According to DFT (PBEsol), TaOsAgO6 (P312) (-2% equibiaxial strain in (0001)) has a DOS within ~0.2 eV of EF of 0.451 states/eV per atom, a spin polarisation of the electronic states near the Fermi level of 28.12 %, a largest on-site spin moment of 1.189 Bohr magnetons, a strain energy of 7.517 meV/atom and a mean in-plane stress (negative in compression) of -4.643 GPa. At the DFT (PBEsol) level, ScZr4TiPb4 (P4/m) shows a DOS within ~0.2 eV of EF of 0.997 states/eV per atom, a G_VRH of 53.06 GPa, an isotropic Young's modulus in the Voigt–Reuss–Hill (VRH) scheme of 135.3 GPa, a second-order elastic constant C11 of 157.7 GPa, a second-order elastic constant C12 of 73.72 GPa and a second-order elastic constant C13 of 73.41 GPa. At the PBEsol+SOC level, NaCl-type plutonium antimonide shows a DOS within ~0.2 eV of EF of 3.477 states/eV per atom, a largest on-site spin moment of 4.631 Bohr magnetons, a largest single-atom μ_orb (magnitude) of 3.016 Bohr magnetons and a relative energy vs. the Pm-3m polymorph of -32.43 meV/atom. As measured, it has an ordered moment of 0.75 μB (NaCl type, for Pu, ferromagnetic phase). At the BEEF-vdW level, Hg2AlBi5 (Cm) (in the Hg2InBi5 lattice) shows a DOS within ~0.2 eV of EF of 0.475 states/eV per atom. At the r2SCAN+rVV10 level, MnCo3Pt2Ni2 (P-4m2) (under an applied pressure of 16 GPa) shows a DOS within ~0.2 eV of EF of 0.542 states/eV per atom, a spin polarisation of the electronic states near the Fermi level of -49.44 % and a largest on-site spin moment of 3.627 Bohr magnetons. According to DFT (r2SCAN), Sc5Ag4Zn (P4/mmm) (-3% uniaxial strain parallel to [110]) has a DOS within ~0.2 eV of EF of 0.725 states/eV per atom and a uniaxial stress (tension positive) of -2.816 GPa. At the hybrid DFT (HSE06) level, CaNiCoC2 (I-4m2) shows a DOS within ~0.2 eV of EF of 0.348 states/eV per atom, a G_VRH of 58.78 GPa, an isotropic Young's modulus in the Voigt–Reuss–Hill (VRH) scheme of 153.4 GPa, a second-order elastic constant C11 of 290.4 GPa, a second-order elastic constant C12 of 62.44 GPa and a second-order elastic constant C13 of 63.90 GPa. According to DFT-LDA, ordered W0.6Mo0.4N (Cm) (-0.5% equibiaxial strain in (001)) has a DOS within ~0.2 eV of EF of 0.522 states/eV per atom. According to EV93, WCu5 (Amm2) (-1.5% equibiaxial strain in (100)) has a DOS within ~0.2 eV of EF of 0.532 states/eV per atom. According to rev-vdW-DF2, PbMoF6 (R-3m) has a DOS within ~0.2 eV of EF of 0.914 states/eV per atom, a spin polarisation of the electronic states near the Fermi level of 100 % and a largest on-site spin moment of 1.708 Bohr magnetons. At the r2SCAN+SOC level, Ga3AlPBi3 (Pmm2) shows a DOS within ~0.2 eV of EF of 0.069 states/eV per atom. At the DFT (r2SCAN) level, TiPd2Ag4 (C2/m) (uniaxially strained by +1% along [010], zero transverse strain) shows a DOS within ~0.2 eV of EF of 0.454 states/eV per atom.